tin on the zinc site near the interface of a-Al2O3 on a-InGaZn4O7 (2.7 Å into the amorphous InGaZn4O7 from interface 2, at a site bonded to 4 O) was studied in DFT (r2SCAN) (remark: one site in one model; shallow levels aren't counted), where its stable charge across the gap of amorphous InGaZn4O7 equals 2 e. CF2 adsorbate on the W-terminated face of bare WC(0001) (coverage 1.14 per nm², reacted: split into CF (on W) and F (on W), 1 C-F bond opened) was studied in rev-vdW-DF2 (remark: the same calculation in r2SCAN+rVV10 missed its lab check; other products may be lower), where its reactive adsorption energy from the gas (negative if exothermic) equals -5.06 eV. The reaction MgCp2 → Mg(C5H5)* + C5H5* (dissociative adsorption) on bare monoclinic HfO2(-111) (1.31 nm² cell) was studied in HSE06-D3(BJ)//r²SCAN+rVV10 (remark: r2SCAN+rVV10 missed its lab check on barriers; a lower path may exist), where its activation barrier (from the adsorbed state) equals 0.27 eV, its transition-state energy (relative to the separated reactants) equals -0.87 eV, its reverse barrier equals 1.41 eV and its overall barrier (largest rise from any state to a later one) equals 0.27 eV. Within r²SCAN+rVV10, a slab model of the monoclinic Hf0.5Zr0.5O2 (-111) surface (P21/c, free-standing, 6 cation layers) (Hf and Zr in alternate planes, bare, doped with 1 Be for Hf and 1 O vacancy per 44 Å² cell, dopants in the middle layers) (remark: not checked against measurements; the k-mesh can miss a band edge) is found to have an ionisation energy (face with the higher vacuum level) of 6.82 eV, an ionisation energy (face with the lower vacuum level) of 6.49 eV, an electron affinity (face with the higher vacuum level) of 3.42 eV, an electron affinity (face with the lower vacuum level) of 3.09 eV and a computed band gap (counting any surface states) of 3.4 eV.